HSE06+D3(BJ) predicts that C₆H₂B₂Cl₂O₄ (No. 2) (pressurized to 4 GPa) has a calculated band gap E_g of 3.96 eV.